Simulation summary

## the gas-phase reaction Si(nPr)F3 → SiHF3 + propene
transition-state theory on ωB97M-V//PBE0-D3(BJ) results
remark: not checked against measurements
decadic logarithm of k∞ in s⁻¹ at a temperature of 200 °C: -23.2
decadic logarithm of k∞ in s⁻¹ at a temperature of 300 °C: -16.8
decadic logarithm of k∞ in s⁻¹ at a temperature of 400 °C: -12.3

## Cu substituting for Co at the B20 CoSi(001)/Ti-terminated TiN(111) coincidence interface, one solute atom per 1.15 nm², matched at 6:15 surface cells, rotated by 0°, TiN strained by 1.5% and -2.4%
DFT-r2SCAN results
remark: this method missed its lab check; an idealized interface, with no sites tried inside the TiN; the host has moments that may be an artifact; the interface was relaxed in a higher electronic state; the conductor would break within itself first
Δ(2γ_int) per solute atom in the Rice-Wang model, solute on the CoSi fracture surface (negative = embrittling): -0.35 eV
W_sep(segregated) − W_sep(clean) per unit area, solute on the CoSi fracture surface: -0.05 J/m^2

## the transition state of the gas-phase reaction Ru(C2H5)Cp(CO)2 + HOSiH2OSiH2OH → Ru(OSiH2OSiH2OH)Cp(CO)2 + C2H6, singlet path, step 1 of 2; second reactant: a molecular model of a pair of neighbouring silanols; surface modeled: silica
ωB97X-D3(BJ) results
modulus of the imaginary frequency ω‡: 942 cm-1
additional inter-reactant Ru–H bond distance: 1.96 Å
Mayer bond index of the additional Ru–H bond joining the two reactants: 0.17
overall charge on the first reactant's atoms by Hirshfeld (stockholder) partitioning: 0.52 e

## hydroxylated α-cristobalite SiO2(101) (single silanols, 4.9 OH/nm²), band of the Si-I stretch of I bonded to Si (mixed with the skeletal bend at SiH2 bonded to I and O; one mode per cell) at the reacting site before the step O-SiH2I* + H2O → O-SiH2(OH)* + HI (earlier: SiH2I2 binds at O-H and loses I as HI), 1.6 nm² cell
DFT-PBEsol results
remark: such values missed their lab check in r2SCAN+rVV10; less sure, as it couples to atoms that were held
band position (harmonic approximation): 348 cm-1

## H⁻ + InH2(C2H4)⁺ ion-pair channel of gas-phase InH3(C2H4) under electron impact
B2GP-PLYP-D3(BJ)//ωB97X-D3(BJ) results
remark: not checked against measurements
thermodynamic threshold (T = 0 K): 8.47 eV

## layered hexagonal Al0.67Sc0.33N (layers constrained to be planar) doped with 18.8% Zn on the cation sublattice and charge-compensated by 6.25% vacancies on the N sublattice, stress-free, one quasi-random Al23Sc16Zn9N45 cell
DFT-r2SCAN results
remark: not checked against measurements
unit-cell dimension a: 3.487 Å
cell parameter c: 4.305 Å

## clean Si(001)-2×1, with its top layer of Sb, neutral Ge atom on Si's site, 2.36 nm² cell
HSE06-D3(BJ)//r2SCAN+rVV10 results
remark: r2SCAN+rVV10 missed its lab check; includes a rearrangement of the surface
energy of the atom in the third layer under a dimer row relative to the ninth layer: 0.05 eV

## gas-phase silylation Ru(dmpd)2 + SiH4 → Ru(SiH3)(dmpd) + Hdmpd, Hdmpd: 2,4-dimethyl-1,3-pentadiene, dmpd: 2,4-dimethylpentadienyl
ωB97X-D3(BJ) results
reaction entropy ΔS_r (298 K, 1 bar): 106.1 J/(mol K)
zero-point energy correction to the reaction enthalpy: -0.7 kJ mol⁻¹